CuAuBr2 in P3m1, no. 156; PBEsol0; calculated band gap: 1.4 eV